* LaAsO3 (P21/m): r2SCAN meta-GGA m* of holes at 23° from the a-axis 0.68 mₑ, effective hole mass along a direction tilted 23° from the normal to the a–b plane 1.4 mₑ, hole effective mass along [010] 9.6 mₑ
* ZnCoF6 (P-31c): r2SCAN+U effective mass of holes in the a–b plane 14 mₑ, hole effective mass along the c axis 16 mₑ
* Ca2TeF2 (I4/mmm): r2SCAN meta-GGA effective mass of holes in the a–b plane 0.35 mₑ
* Cm2TeS2 (P-3m1): r2SCAN+rVV10 effective mass of holes in the a–b plane 0.77 mₑ, hole effective mass along the c axis 0.47 mₑ
* Ca2CrNbO6 (I4/m): r2SCAN+U effective mass of holes in the a–b plane 3.3 mₑ
* K2TlNpF8 (I-4m2): r2SCAN meta-GGA effective mass of holes in the a–b plane 2.9 mₑ
* Ba2CdBiSb (Cmc21): r2SCAN+rVV10 hole eff. mass (a direction) 0.16 mₑ, hole effective mass along [010] 0.63 mₑ, hole effective mass along the c axis 0.89 mₑ
* BaGaAlS4 (P4/nbm): r2SCAN+rVV10 effective mass of holes in the a–b plane 1.1 mₑ, hole effective mass along the c axis 1.4 mₑ
* Ca2TeSe (P4/mmm): r2SCAN+rVV10 effective mass of holes in the a–b plane 0.58 mₑ, hole effective mass along the c axis 0.76 mₑ
* CoSbAsO6 (P-31c): r2SCAN+U effective mass of holes in the a–b plane 5.3 mₑ, hole effective mass along the c axis 15 mₑ
* ScAm2TaO6 (P21/c): r2SCAN meta-GGA m* of holes at 2° from the a-axis 5.3 mₑ, effective hole mass along a direction tilted 2° from the normal to the a–b plane 13 mₑ, hole effective mass along [010] 17 mₑ
* K3Y2NpS6 (C2/m): r2SCAN+rVV10 hole effective mass along [010] 4.6 mₑ, m* of holes at 4° from the a-axis 13 mₑ, effective hole mass along a direction tilted 4° from the normal to the a–b plane 42 mₑ